bare r-TiO2(110) (r = rutile), ligand transfer O* + COF2 → O-COF* + F*, which hands F to a top Ti atom (originally bonded to 5 O), 1.15 nm² surface cell
functional: r²SCAN+rVV10
remark: sensitive to the slab's thickness
bond length of the newly formed F–Ti bond in the product state: 1.76 angstrom
bond length of the newly formed C–O bond in the product state: 1.27 angstrom